{"formula": "Ir5Lu6Li16Na9", "sg": "P4mm, tetragonal", "xc": "r²SCAN", "remark": "the magnetic order is undecided", "magnetic moment [μB per atom]": 0.0}
{"formula": "URb2O2Cl4", "sg": "C2/m, monoclinic", "xc": "r²SCAN", "magnetic moment [μB per atom]": 0.0}
{"formula": "SnCu2BaSe4", "sg": "Ama2, orthorhombic", "xc": "r²SCAN", "magnetic moment [μB per atom]": 0.0}
{"formula": "TlSbS2", "sg": "P21/c", "xc": "r2SCAN+rVV10", "magnetic moment [μB per atom]": 0.0}
{"formula": "Ti2ZrS6", "sg": "C2/m, monoclinic", "xc": "r²SCAN", "magnetic moment [μB per atom]": 0.0}
{"formula": "Li2B2Se5", "sg": "C2/c, monoclinic", "xc": "r²SCAN", "magnetic moment [μB per atom]": 0.0}
{"formula": "Mo2Ga3B2", "sg": "Cmmm", "xc": "r²SCAN", "magnetic moment [μB per atom]": 0.0}
{"formula": "BaTeO3", "sg": "R3m", "xc": "optB86b-vdW", "magnetic moment [μB per atom]": 0.0}
{"formula": "Sr2BN5", "sg": "R-3m, rhombohedral", "xc": "PBEsol", "magnetic moment [μB per atom]": 0.0}
{"formula": "ReCeN3", "sg": "Pm-3m, cubic", "xc": "r²SCAN", "remark": "the magnetic order is undecided", "magnetic moment [μB per atom]": 0.0}
{"formula": "PaLuRa2O6", "sg": "Fm-3m, cubic", "xc": "r²SCAN", "magnetic moment [μB per atom]": 0.0}
{"formula": "Ti2AgNdO6", "sg": "R32, rhombohedral", "xc": "r²SCAN", "remark": "4f moments left out", "magnetic moment [μB per atom]": 0.0}
{"formula": "BaSnB2O6", "sg": "P312, trigonal", "xc": "r²SCAN", "magnetic moment [μB per atom]": 0.0}
{"formula": "ZrLaN2", "sg": "P6_3/mmc, hexagonal", "xc": "r2SCAN+rVV10", "magnetic moment [μB per atom]": 0.0}
{"formula": "ZnAu2O4", "sg": "Fddd", "xc": "r²SCAN", "magnetic moment [μB per atom]": 0.0}
{"formula": "PdIBr", "sg": "Pc, monoclinic", "xc": "r2SCAN+rVV10", "magnetic moment [μB per atom]": 0.0}
{"formula": "PtPbO3", "sg": "Pnma, orthorhombic", "xc": "r²SCAN", "magnetic moment [μB per atom]": 0.0}
{"formula": "PbCd2K2As", "sg": "P4mm, tetragonal", "xc": "r²SCAN", "remark": "the magnetic order is undecided", "magnetic moment [μB per atom]": 0.0}
{"formula": "CuPt2Li", "sg": "P-3m1, trigonal", "xc": "r²SCAN", "magnetic moment [μB per atom]": 0.0}
{"formula": "IrCaSi3", "sg": "I4mm, tetragonal", "xc": "r2SCAN+rVV10", "magnetic moment [μB per atom]": 0.0}
{"formula": "Tc2Zr", "sg": "I4/mmm, tetragonal", "xc": "r²SCAN", "magnetic moment [μB per atom]": 0.0}
{"formula": "RbSCN", "sg": "Pbcm, orthorhombic", "xc": "r2SCAN+rVV10", "magnetic moment [μB per atom]": 0.0}
{"formula": "Cd2SnSe4", "sg": "P-42m", "xc": "r2SCAN+rVV10", "magnetic moment [μB per atom]": 0.0}
{"formula": "Sn2RhCa", "sg": "Cmcm, orthorhombic", "xc": "r²SCAN", "magnetic moment [μB per atom]": 0.0}